- aluminum americium telluride (Al2AmTe4) (P4/nbm): r²SCAN+rVV10 convex hull distance ΔE_hull 0.0 meV/atom, energy of cohesion 3.75 eV/atom, mass per unit volume 6.04 g/cm^3, ΔEf with SOC -0.836 eV/atom
- K2TlUS4 (P2/m): DFT-HSE06 calculated band-gap energy 1.59 eV